{"compound": "NbIrSi(100) surface", "space_group": "Pnma, No. 62", "system": "12.8 Å film", "method": "PW91", "remark": "doubtful: it includes the strain energy of another functional's geometry", "surface energy [J/m²]": 3.1}
{"compound": "InGaNAs", "space_group": "P3m1, No. 156", "method": "r2SCAN", "formation energy [eV per atom]": -0.2}
{"compound": "Sb₂Se₃ (diantimony triselenide)", "space_group": "Pnma, No. 62", "system": "neutral Se vacancy (2-fold site), 40-atom cell, Sb-rich", "method": "PBE+D3", "remark": "doubtful: it includes the strain energy of another functional's geometry", "formation energy [eV]": 1.0}
{"compound": "K₂Au₂GeSe₄", "space_group": "Fddd, No. 70", "method": "PET-MAD-S 1.6 (machine-learned potential)", "formation energy [eV per atom]": -0.7}
{"compound": "wurtzite AlAs", "space_group": "P63mc", "system": "Te substituting for As, 1 in 18", "method": "r2SCAN+D3(BJ)", "remark": "doubtful: it includes the strain energy of another functional's geometry", "substitution energy [eV]": 1.6}
{"compound": "FeSi-type ruthenium monosilicide", "space_group": "P2₁3, No. 198", "measured": "RuSi (phase not stated): formation enthalpy = -15.9 kcal/mol, or -0.345 eV/atom (298 K)", "method": "LAK", "remark": "doubtful: it includes the strain energy of another functional's geometry", "formation energy [eV per atom]": -0.6}
{"compound": "TiSnS₄(110) surface", "space_group": "Imma, No. 74", "system": "10.2 Å film", "method": "PBE", "mean distance to the nearest neighbour [Å]": 2.396, "distance between the film's outermost nuclei [Å]": 8.438, "shortest distance between two atoms [Å]": 2.290}
{"compound": "MgNi₂Sn(110) surface", "space_group": "Fm-3m, No. 225", "system": "6.6 Å film", "method": "MACE-MPA-0 (machine-learned potential)", "surface energy [J/m²]": 1.0}
{"compound": "Heusler Ru₂TiSn", "space_group": "Fm-3m, No. 225", "method": "r2SCAN", "volume [Å³ per atom]": 15}
{"compound": "Hg2MgZn3Se6", "space_group": "P1", "method": "PBEsol", "mean distance from Mg to its 4 nearest neighbours [Å]": 2.556}
{"compound": "Hf₄PtS₈Se₂", "space_group": "Cm, No. 8", "system": "two-dimensional structure, 2 layers", "method": "PBE", "remark": "doubtful", "electron affinity [eV]": 5.2}
{"compound": "rutile vanadium(IV) oxide(100) surface", "space_group": "P4₂/mnm, No. 136", "system": "11.5 Å film", "measured": "VO2 (P21/c): work function = 4.81 eV", "method": "PBE", "work function [eV]": 5.8}